| Crystal | Space group | Case | Theory | Remark | Result |
|---|---|---|---|---|---|
| K3Cl2I | P-6m2, hexagonal | external pressure of 2 GPa | DFT-LDA | - | harmonic average of the effective mass of holes over crystal directions 0.844 m_0 |
| AgLiS | Cmcm | - | HSE06@PBE | - | theoretical band gap 2.28 eV |
| CuGaSSe | P3m1, trigonal | +1% equibiaxial strain in (11-20), other strain components zero | PBE+D3 | - | DOS within ~0.2 eV of EF 0.275 states/eV per atom; average Fermi velocity 2.387 10⁵ m/s |
| MgZnF4 | Cmmm, orthorhombic | uniaxially strained by +1.6% along [010] | DFT-LDA | - | frequency of the lowest Γ-point optical mode (negative values denote imaginary frequencies) 60.17 cm^-1 |
| quartz (SiO2) | P3221, trigonal | under biaxial strain of -0.8% in the (0001) plane | Vashishta (force field) | - | strain energy 0.375 meV per atom; average in-plane stress (tensile positive) -0.607 GPa |
| NiTi2O5 | Cmcm, orthorhombic | - | PBE+U | - | magnetization M 0.00 μ_B/atom |
| HgZnO2 | Cmmm, orthorhombic | uniaxially strained by +1.2% along [100] | DFT-LDA | - | theoretical band gap 0.00 eV |
| Mo2CuAl | P4/mmm | - | DFT (PBE) | - | frequency of the lowest Γ-point optical mode (negative values denote imaginary frequencies) 134.9 cm^-1 |
| Mg3Zn2O5 | R-3m, rhombohedral | uniaxial strain ∥ [0001]: +3%, transverse dimensions constant | DFT (PBE) | - | average nearest-neighbor distance ⟨dNN⟩ 2.156 Å; distance from magnesium to the closest atom in its first coordination shell 2.137 Å; largest Mg–ligand distance in the first coordination shell 2.155 Å |
| MnV2O4 | Fd-3m, cubic | - | DFT (PBEsol) | not the ground state | formation enthalpy -2.05 eV/atom |
| K2TeBrF6 | Fm-3m | at 3 GPa | DFT (PBEsol) | - | theoretical band gap 0.00 eV |
| NbCr2Si6 | C222, orthorhombic | under biaxial strain of -1% in the (001) plane | DFT (PBE) | - | volume 12.8 Å3/atom |